At the PBEsol on HSE06 geometries level, Au on Ga's site in zinc-blende GaAs (F-43m) (charge +1, spin 3/2, about C3v symmetry, nucleus: As with 3 Ga at 2.45 to 2.46 Å and 1 Au at 2.52 Å, 2.52 Å from the atom with the most spin, mean of 3 alike) (remark: the ground state is unsure; not a gapped ground state in this method; rough, as it's sensitive to the k-mesh) shows a ⁷⁵As nuclear quadrupole coupling constant of 16.3 MHz.